Relaxed structures from a DFT study of interstitial Be at the threading screw (c-type) dislocation in GaN (P63mc)

They can include metastable forms and reference structures, such as a clean host or a free molecule. Learned potentials proposed many of the starting structures, and made any amorphous part.

The defect in the dipole's cell (BeGa336N336, charge +2), relaxed in r2SCAN:
673
Lattice="17.5781 -19.2567 2.5678 20.6375 19.2567 -2.5087 0 0 10.3674" pbc="T T T"
N 15.42 13.265 -1.375
N 16.979 10.523 -1.333
N 23.317 10.565 -1.309
N 24.906 13.325 -1.293
N 20.146 10.549 -1.242
N 18.569 13.303 -1.178
N 21.737 13.321 -1.158
N 23.315 16.088 -0.984
Ga 13.749 8.7 -0.908
Ga 26.52 8.726 -0.899
N 20.153 16.075 -0.937
Ga 15.363 11.427 -0.785
Ga 15.341 5.955 -0.657
Ga 24.9 6.002 -0.695
Ga 16.945 8.696 -0.679
Ga 23.323 8.733 -0.676
Ga 24.929 11.472 -0.736
Ga 20.134 8.716 -0.6
Ga 18.547 11.451 -0.611
Ga 21.736 11.468 -0.597
Ga 16.965 14.188 -0.552
Ga 18.533 5.965 -0.514
Ga 21.719 5.982 -0.523
Ga 20.147 14.205 -0.45
Ga 23.333 14.216 -0.505
Ga 23.292 3.247 -0.365
Ga 16.941 3.218 -0.333
Ga 20.121 3.229 -0.29
N 4.267 3.239 -0.241
Ga 18.567 16.948 -0.223
Ga 21.732 16.96 -0.215
Ga 12.207 0.477 -0.001
Ga 15.372 0.47 -0.021
Ga 18.539 0.471 -0.008
Ga 21.69 0.484 -0.002
Ga 24.812 0.509 -0.023
N 32.818 3.203 0.017
N 7.505 3.23 0.074
Ga 2.648 2.289 0.241
N 9.309 0.323 0.278
Ga 23.358 -2.269 0.372
Ga 5.836 2.284 0.368
Ga 34.482 2.264 0.399
N 28.301 -3.158 0.538
Ga 13.823 -2.289 0.464
N 9.051 5.957 0.512
N 31.226 5.95 0.468
Ga 26.56 -2.274 0.628
Ga 31.266 2.253 0.696
N 29.553 3.18 0.653
N 10.616 8.711 0.705
N 29.658 8.727 0.724
N 29.803 -5.957 0.835
Ga 24.967 -5.028 0.788
N 8.96 -3.157 0.771
N 10.73 3.222 0.822
Ga 32.878 5.017 0.848
N 7.436 -5.932 0.915
Ga 12.245 -5.042 0.892
Ga 10.652 -2.276 0.902
Ga 9.05 2.399 0.881
Ga 7.395 5.04 0.883
N 28.055 5.971 0.914
N 12.216 5.952 0.979
N 13.788 8.702 1.047
Ga 10.651 -7.784 1.13
Ga 26.565 -7.78 1.089
N 26.484 8.736 1.057
Ga 28.155 -5.014 1.211
N 31.503 -3.263 1.176
Ga 8.982 7.789 1.158
N 15.395 11.431 1.168
N 24.902 11.499 1.219
N 5.828 -3.17 1.319
N 26.37 3.301 1.297
Ga 29.701 5.023 1.298
N 15.363 5.928 1.299
N 24.857 6.004 1.257
N 16.961 8.687 1.274
N 23.297 8.74 1.277
N 18.555 11.464 1.342
Ga 9.068 -5.001 1.354
N 13.789 3.149 1.435
Ga 10.579 5.043 1.399
N 18.537 5.938 1.44
N 21.705 5.962 1.43
N 20.13 8.713 1.352
N 21.724 11.487 1.356
N 16.984 14.217 1.402
N 23.317 14.253 1.449
Ga 7.481 -7.78 1.49
Ga 29.74 -7.798 1.464
N 34.58 -3.194 1.544
Ga 12.16 7.797 1.545
Ga 28.115 7.809 1.532
N 20.145 14.237 1.503
Be 28.999 0.094 1.587
N 27.608 0.624 1.55
N 16.95 3.172 1.622
N 23.271 3.208 1.588
Ga 31.378 -5.105 1.715
Ga 29.903 -2.408 1.664
N 7.185 -0.382 1.69
N 20.118 3.188 1.664
Ga 13.755 10.539 1.659
Ga 26.525 10.568 1.709
N 18.561 16.991 1.731
N 21.727 17.002 1.74
Ga 5.883 -5.041 1.784
N 4.192 -0.396 1.815
Ga 27.965 2.446 1.822
Ga 26.479 5.137 1.801
Ga 15.344 7.789 1.844
Ga 24.912 7.843 1.838
Ga 7.408 -2.278 1.893
N 1.073 -0.414 1.861
N 33.104 -0.407 1.893
N 36.168 -0.423 1.932
N 15.384 0.403 1.935
N 18.543 0.422 1.946
N 24.789 0.439 1.924
Ga 13.748 5.04 1.871
Ga 16.957 10.522 1.901
Ga 23.33 10.57 1.923
Ga 15.385 13.239 1.864
Ga 24.934 13.316 1.937
N 30.246 -0.531 2.041
N 12.233 0.323 1.962
N 21.688 0.434 1.951
Ga 18.54 7.793 1.996
Ga 21.728 7.815 1.993
Ga 20.142 10.549 1.989
Ga 12.216 2.256 2.051
Ga 16.94 5.048 2.093
Ga 23.309 5.081 2.065
Ga 18.555 13.282 2.053
Ga 21.741 13.302 2.074
Ga 4.263 -2.286 2.197
N 20.178 -2.329 2.248
Ga 32.99 -2.314 2.191
Ga 24.867 2.344 2.245
N 2.643 2.351 2.197
Ga 20.127 5.059 2.152
Ga 23.332 16.052 2.245
N 15.415 -16.028 2.313
N 18.63 -16.021 2.257
N 16.993 -2.337 2.264
N 23.369 -2.324 2.328
Ga 8.787 0.362 2.309
Ga 15.367 2.296 2.311
N 5.824 2.373 2.317
Ga 20.144 16.037 2.294
N 13.819 -2.352 2.417
Ga 18.538 2.304 2.386
Ga 21.707 2.317 2.377
N 34.486 2.34 2.359
N 17.01 -13.29 2.503
N 20.222 -13.284 2.513
N 18.599 -5.076 2.474
N 21.795 -5.069 2.527
N 18.61 -10.551 2.603
N 17.004 -7.817 2.621
N 20.207 -7.811 2.611
N 15.405 -5.081 2.57
N 26.589 -2.305 2.588
Ga 2.632 0.463 2.6
Ga 5.723 0.472 2.604
N 13.794 -13.298 2.652
N 23.432 -13.288 2.698
N 15.402 -10.557 2.678
N 21.817 -10.546 2.685
N 24.994 -5.05 2.742
Ga 13.84 -0.456 2.742
Ga 16.975 -0.455 2.688
Ga 20.123 -0.449 2.689
Ga 23.252 -0.435 2.712
Ga 26.353 -0.39 2.704
Ga 34.629 0.444 2.715
Ga 37.724 0.456 2.68
N 31.293 2.366 2.657
Ga 17.037 -16.972 2.81
N 13.805 -7.817 2.784
N 23.408 -7.8 2.756
N 12.219 -5.08 2.845
Ga 31.676 0.51 2.777
N 7.437 5.044 2.837
N 32.86 5.076 2.803
N 12.198 -10.547 2.901
N 25.015 -10.547 2.921
N 10.664 -2.364 2.872
N 8.984 2.23 2.852
N 26.595 -7.796 3.045
Ga 18.592 -3.208 2.965
Ga 21.767 -3.199 3.003
Ga 4.216 3.216 2.986
Ga 15.427 -14.226 3.127
Ga 18.616 -14.219 3.063
N 10.608 -7.774 3.087
Ga 15.428 -3.215 3.052
Ga 10.805 -0.502 3.081
N 9.031 7.771 3.116
Ga 21.799 -14.218 3.153
Ga 17.018 -11.472 3.234
Ga 20.203 -11.465 3.24
Ga 17.015 -5.967 3.192
Ga 20.193 -5.958 3.175
N 28.179 -5.065 3.165
Ga 24.955 -3.167 3.175
Ga 32.917 3.208 3.235
Ga 15.425 -8.724 3.333
Ga 18.608 -8.716 3.251
Ga 21.791 -8.708 3.322
Ga 23.373 -5.944 3.309
N 9.013 -4.982 3.317
Ga 12.29 -3.234 3.339
Ga 7.382 3.171 3.293
N 29.646 5.021 3.255
Ga 13.829 -11.475 3.382
Ga 23.384 -11.464 3.407
N 7.437 -7.754 3.447
N 29.781 -7.794 3.42
Ga 13.843 -5.976 3.37
N 10.627 4.977 3.362
Ga 24.967 -8.709 3.543
N 12.201 7.762 3.502
N 28.071 7.789 3.489
Ga 12.236 -8.714 3.56
Ga 26.537 -5.956 3.617
N 29.886 -2.589 3.583
N 13.786 10.539 3.615
Ga 10.649 -11.475 3.672
Ga 10.652 -5.941 3.717
N 31.427 -5.114 3.665
N 5.852 -4.978 3.742
Ga 28.135 -3.248 3.746
Ga 8.98 5.935 3.739
Ga 31.298 5.941 3.692
N 26.49 10.561 3.663
N 27.968 2.314 3.764
N 13.792 4.994 3.828
N 26.451 5.067 3.755
N 15.372 7.772 3.799
N 24.889 7.815 3.791
N 15.381 13.305 3.817
Ga 9.065 -8.7 3.892
Ga 28.144 -8.708 3.881
N 7.432 -2.16 3.854
Ga 29.674 3.197 3.853
N 18.549 7.783 3.948
N 21.72 7.8 3.946
Ga 10.57 8.708 3.933
N 16.967 10.539 3.854
N 20.14 10.555 3.942
N 23.313 10.568 3.876
N 24.902 13.326 3.892
Ga 9.068 -3.168 3.985
Ga 29.834 -0.723 4.042
N 12.246 2.189 4
Ga 10.602 3.172 4.046
N 16.958 5.016 4.047
N 23.293 5.049 4.019
Ga 29.705 8.712 3.952
N 18.553 13.314 4.007
N 21.729 13.325 4.027
Ga 29.742 -5.967 4.056
Ga 7.48 -5.935 4.142
N 32.983 -2.286 4.142
N 20.129 5.031 4.105
Ga 28.112 5.966 4.143
N 4.264 -2.232 4.153
N 24.857 2.3 4.198
Ga 12.158 5.948 4.208
N 20.13 16.083 4.249
N 23.304 16.09 4.2
N 15.374 2.249 4.265
N 18.542 2.266 4.339
N 21.709 2.279 4.332
Ga 13.749 8.708 4.275
Ga 26.522 8.725 4.285
Ga 15.348 11.451 4.398
Ga 24.928 11.472 4.448
Ga 31.406 -3.345 4.453
Ga 5.898 -3.181 4.548
N 5.852 0.54 4.533
Ga 26.482 3.278 4.537
Ga 15.342 5.959 4.527
Ga 24.906 6.002 4.493
Ga 16.94 8.706 4.504
Ga 23.322 8.734 4.51
N 16.952 -0.493 4.641
N 20.128 -0.485 4.642
N 2.663 0.504 4.552
N 37.701 0.493 4.634
Ga 20.131 8.72 4.584
Ga 18.54 11.459 4.573
Ga 21.733 11.471 4.588
Ga 16.946 14.204 4.63
N 13.75 -0.503 4.697
N 23.282 -0.476 4.665
N 26.395 -0.429 4.677
N 31.353 0.39 4.723
Ga 28.034 0.521 4.715
N 34.53 0.475 4.669
Ga 13.751 3.214 4.664
Ga 18.533 5.968 4.67
Ga 21.72 5.985 4.661
Ga 20.137 14.21 4.734
Ga 23.329 14.217 4.679
N 17.036 -16.916 4.767
Ga 34.543 -3.241 4.767
Ga 23.301 3.255 4.817
N 18.581 -3.231 4.92
Ga 7.483 -0.407 4.933
N 4.261 3.245 4.943
Ga 16.944 3.219 4.851
Ga 20.125 3.23 4.894
N 18.618 -14.172 5.017
N 15.375 -3.234 5.007
N 21.786 -3.224 4.96
N 10.426 -0.354 5.037
Ga 18.538 16.953 4.964
Ga 21.719 16.962 4.97
N 15.419 -14.177 5.082
N 21.814 -14.167 5.107
N 16.995 -5.971 5.146
N 20.203 -5.966 5.129
N 25.002 -3.205 5.137
Ga 1.079 -0.464 5.095
Ga 4.263 -0.453 5.055
Ga 32.95 -0.525 5.144
Ga 24.843 0.536 5.132
N 17.01 -11.442 5.188
N 20.214 -11.437 5.193
N 18.607 -8.705 5.204
Ga 36.126 -0.482 5.171
Ga 12.191 0.485 5.206
Ga 15.369 0.471 5.167
Ga 18.541 0.473 5.176
Ga 21.702 0.488 5.18
N 32.831 3.203 5.196
N 13.807 -11.446 5.336
N 15.401 -8.708 5.286
N 21.815 -8.704 5.276
N 13.787 -5.967 5.325
N 23.413 -5.959 5.266
N 12.15 -3.206 5.301
N 7.498 3.233 5.257
N 23.418 -11.451 5.361
N 9.242 0.42 5.403
Ga 2.644 2.291 5.425
Ga 15.452 -16.05 5.54
Ga 18.625 -16.044 5.486
N 12.197 -8.709 5.516
N 25.016 -8.711 5.5
Ga 16.991 -2.287 5.493
Ga 20.173 -2.281 5.476
N 10.61 -11.471 5.628
N 26.615 -5.946 5.578
Ga 13.813 -2.286 5.648
Ga 23.356 -2.262 5.552
Ga 5.828 2.291 5.556
Ga 34.485 2.261 5.581
Ga 17.024 -13.298 5.733
Ga 20.204 -13.292 5.743
N 10.586 -5.942 5.674
Ga 18.599 -5.039 5.704
N 28.23 -3.156 5.707
N 9.054 5.956 5.697
N 31.238 5.956 5.651
Ga 18.61 -10.544 5.834
N 9.02 -8.707 5.848
N 28.194 -8.718 5.839
Ga 20.2 -7.79 5.842
Ga 15.417 -5.044 5.801
Ga 21.784 -5.031 5.756
Ga 26.544 -2.23 5.777
Ga 31.284 2.228 5.849
N 29.616 3.201 5.806
Ga 13.845 -13.301 5.88
Ga 23.385 -13.302 5.924
Ga 15.426 -10.549 5.908
Ga 21.796 -10.542 5.914
Ga 17.014 -7.795 5.852
N 10.619 8.714 5.889
N 29.658 8.72 5.908
Ga 13.83 -7.799 6.014
Ga 23.385 -7.783 5.985
N 29.781 -5.941 6.014
Ga 24.967 -5.013 5.966
N 8.944 -3.153 5.959
N 10.735 3.22 6.02
Ga 32.881 5.012 6.034
Ga 12.24 -10.552 6.128
N 7.431 -5.932 6.097
Ga 12.238 -5.035 6.076
Ga 10.63 -2.27 6.116
Ga 9.043 2.398 6.076
Ga 7.394 5.043 6.067
N 28.072 5.952 6.099
Ga 24.978 -10.546 6.151
N 12.218 5.953 6.163
N 13.79 8.706 6.23
N 26.488 8.724 6.24
Ga 10.65 -7.781 6.314
Ga 26.562 -7.776 6.274
Ga 8.985 7.79 6.342
N 15.39 11.448 6.35
Ga 28.138 -4.991 6.395
N 31.372 -3.163 6.391
N 24.894 5.955 6.446
N 24.903 11.491 6.402
Ga 9.063 -5 6.54
N 5.821 -3.169 6.505
N 26.49 3.166 6.49
Ga 29.722 5.014 6.482
N 15.365 5.926 6.483
N 16.96 8.691 6.457
N 20.134 8.708 6.537
N 23.31 8.721 6.463
N 18.555 11.465 6.525
N 21.728 11.48 6.54
Ga 29.734 -7.784 6.644
N 13.79 3.142 6.624
Ga 10.582 5.043 6.59
N 18.542 5.936 6.624
N 21.719 5.949 6.615
N 16.986 14.226 6.583
N 23.318 14.25 6.632
Ga 7.479 -7.78 6.674
N 34.532 -3.172 6.724
Ga 12.162 7.798 6.729
Ga 28.116 7.795 6.715
N 20.148 14.236 6.686
Ga 29.729 -2.22 6.75
N 28.388 0.387 6.757
N 16.957 3.17 6.807
N 20.135 3.182 6.849
N 23.316 3.183 6.775
Ga 13.757 10.542 6.844
Ga 31.327 -5.048 6.896
N 7.17 -0.381 6.867
Ga 26.525 10.557 6.891
N 18.57 16.993 6.915
N 21.733 17.001 6.923
Ga 5.88 -5.04 6.968
N 1.045 -0.412 7.048
N 4.18 -0.394 7.004
Ga 28.147 2.316 6.952
Ga 26.523 5.059 6.971
Ga 15.345 7.788 7.027
Ga 24.926 7.812 7.018
Ga 15.38 13.259 7.042
Ga 7.398 -2.265 7.082
N 32.909 -0.387 7.104
N 36.096 -0.416 7.124
N 29.542 -0.24 7.092
N 15.39 0.397 7.121
N 18.558 0.421 7.13
N 21.729 0.429 7.135
N 24.904 0.417 7.095
Ga 13.748 5.037 7.055
Ga 16.954 10.528 7.083
Ga 23.335 10.558 7.106
Ga 24.934 13.309 7.119
N 12.227 0.294 7.152
Ga 12.222 2.231 7.242
Ga 23.325 5.063 7.25
Ga 18.541 7.793 7.179
Ga 21.734 7.806 7.177
Ga 20.143 10.546 7.173
Ga 18.556 13.283 7.236
Ga 16.942 5.046 7.277
Ga 20.134 5.055 7.336
Ga 21.743 13.298 7.256
N 18.627 -16.02 7.441
Ga 4.256 -2.285 7.381
N 17 -2.339 7.447
N 20.189 -2.329 7.432
Ga 32.93 -2.303 7.379
Ga 24.922 2.321 7.438
N 2.632 2.351 7.38
Ga 23.336 16.05 7.427
N 15.417 -16.03 7.497
N 23.392 -2.329 7.513
Ga 8.803 0.348 7.501
Ga 15.372 2.291 7.496
N 34.454 2.341 7.54
N 5.814 2.373 7.504
Ga 20.151 16.037 7.477
N 13.824 -2.364 7.598
Ga 18.547 2.302 7.57
Ga 21.728 2.314 7.562
N 17.01 -13.291 7.687
N 20.221 -13.283 7.697
N 18.603 -5.075 7.657
N 21.802 -5.068 7.711
N 13.797 -13.299 7.836
N 18.611 -10.551 7.787
N 17.006 -7.818 7.805
N 20.209 -7.81 7.795
N 15.41 -5.085 7.753
N 26.62 -2.382 7.755
Ga 2.617 0.463 7.784
Ga 5.724 0.47 7.787
N 31.233 2.392 7.839
N 23.433 -13.285 7.88
N 15.404 -10.559 7.862
N 21.818 -10.546 7.868
N 23.411 -7.802 7.939
N 25.001 -5.061 7.923
Ga 13.834 -0.465 7.921
Ga 16.983 -0.456 7.87
Ga 26.346 -0.53 7.92
Ga 20.143 -0.449 7.871
Ga 23.293 -0.441 7.895
Ga 34.525 0.445 7.893
Ga 31.413 0.523 7.933
Ga 37.684 0.455 7.862
Ga 17.036 -16.973 7.995
N 13.809 -7.824 7.967
N 12.228 -5.098 8.027
N 8.965 2.263 8.039
N 7.426 5.059 8.021
N 32.847 5.065 7.99
N 12.201 -10.548 8.085
N 25.019 -10.542 8.106
Ga 18.599 -3.207 8.149
N 10.68 -2.425 8.071
Ga 18.616 -14.219 8.247
N 26.606 -7.782 8.231
Ga 15.434 -3.217 8.234
Ga 21.778 -3.197 8.188
Ga 4.208 3.216 8.169
Ga 15.428 -14.228 8.312
Ga 21.799 -14.214 8.337
N 10.61 -7.781 8.271
Ga 10.715 -0.544 8.273
N 9.031 7.772 8.299
Ga 17.019 -11.473 8.418
Ga 20.204 -11.464 8.424
Ga 18.61 -8.716 8.435
Ga 17.019 -5.968 8.376
Ga 20.197 -5.957 8.358
N 28.213 -5.026 8.36
Ga 24.967 -3.193 8.373
Ga 32.881 3.191 8.422
N 29.627 5.011 8.45
Ga 15.428 -8.727 8.517
Ga 21.793 -8.708 8.505
Ga 23.377 -5.949 8.493
N 9.012 -5.002 8.499
Ga 12.304 -3.254 8.53
Ga 7.376 3.184 8.467
N 10.624 4.979 8.548
Ga 13.83 -11.477 8.566
Ga 23.386 -11.46 8.59
N 7.436 -7.763 8.631
N 29.786 -7.785 8.602
Ga 13.85 -5.985 8.553
Ga 12.239 -8.716 8.744
Ga 24.975 -8.702 8.726
N 29.932 -2.343 8.736
N 12.201 7.759 8.686
N 28.067 7.79 8.671
Ga 26.56 -5.937 8.801
N 31.413 -5.064 8.845
N 13.793 10.529 8.799
N 26.491 10.561 8.847
Ga 10.653 -11.476 8.856
Ga 10.656 -5.949 8.898
N 5.851 -4.987 8.926
Ga 28.22 -3.206 8.934
N 27.916 2.265 8.914
N 26.446 5.057 8.924
Ga 8.976 5.936 8.921
Ga 31.287 5.932 8.877
N 7.438 -2.184 9.039
N 13.789 4.991 9.012
N 15.374 7.766 8.982
N 24.89 7.811 8.971
Ga 9.065 -8.706 9.075
Ga 28.15 -8.704 9.064
Ga 29.622 3.193 9.063
N 18.553 7.777 9.131
N 21.722 7.796 9.129
Ga 10.57 8.705 9.116
Ga 29.703 8.711 9.135
Ga 29.754 -5.964 9.246
Ga 9.08 -3.188 9.158
N 12.232 2.181 9.189
Ga 10.564 3.154 9.191
N 16.957 5.014 9.231
N 23.293 5.039 9.202
Ga 7.48 -5.944 9.326
N 33.015 -2.262 9.324
N 4.269 -2.236 9.335
N 20.128 5.027 9.288
Ga 28.099 5.971 9.326
N 15.37 2.248 9.448
N 24.846 2.27 9.389
Ga 12.153 5.943 9.39
N 18.539 2.264 9.523
N 21.701 2.273 9.513
Ga 31.417 -3.288 9.604
Ga 29.791 -0.633 9.582
Ga 5.899 -3.192 9.728
N 2.674 0.503 9.734
N 5.882 0.525 9.723
Ga 26.449 3.289 9.716
N 16.953 -0.495 9.824
N 20.121 -0.489 9.822
N 23.26 -0.489 9.84
N 26.307 -0.538 9.815
N 34.546 0.492 9.837
N 37.71 0.496 9.812
Ga 13.742 3.211 9.842
N 13.765 -0.511 9.879
N 31.373 0.419 9.879
N 17.019 -16.917 9.951
Ga 34.555 -3.238 9.957
Ga 27.826 0.589 9.956
N 18.583 -3.233 10.103
N 21.787 -3.229 10.143
Ga 7.519 -0.441 10.096
N 18.612 -14.175 10.201
N 15.382 -3.238 10.19
Ga 4.275 -0.457 10.234
N 15.411 -14.183 10.267
N 21.809 -14.166 10.29
N 16.997 -5.974 10.33
N 20.203 -5.968 10.312
N 25.008 -3.226 10.333
Ga 1.087 -0.463 10.275
Ga 32.975 -0.507 10.309
Ga 36.134 -0.475 10.346
N 10.497 -0.432 10.261
N 17.008 -11.446 10.371
N 20.211 -11.438 10.377
N 18.607 -8.707 10.387
N 23.412 -5.965 10.45
N 13.804 -11.453 10.52
N 23.414 -11.446 10.544
N 15.402 -8.713 10.47
N 21.813 -8.705 10.459
N 13.792 -5.975 10.509
N 12.173 -3.224 10.492
Ga 15.431 -16.059 10.724
Ga 18.614 -16.047 10.67
N 12.197 -8.714 10.7
N 25.017 -8.71 10.683
Ga 16.994 -2.288 10.676
Ga 20.173 -2.283 10.66
N 10.605 -11.478 10.813
N 26.624 -5.947 10.76
Ga 17.018 -13.303 10.916
Ga 20.199 -13.293 10.926
N 10.591 -5.946 10.857
Ga 18.6 -5.041 10.887
Ga 21.784 -5.034 10.94
Ga 18.607 -10.546 11.017
N 9.021 -8.708 11.031
N 28.197 -8.722 11.022
Ga 17.014 -7.798 11.035
Ga 20.198 -7.791 11.026
Ga 15.419 -5.047 10.984
Ga 13.835 -13.309 11.062
Ga 23.378 -13.296 11.108
Ga 15.423 -10.554 11.092
Ga 21.792 -10.542 11.098
Ga 13.831 -7.803 11.198
Ga 23.383 -7.787 11.169
Ga 12.237 -10.557 11.312
Ga 24.977 -10.547 11.333
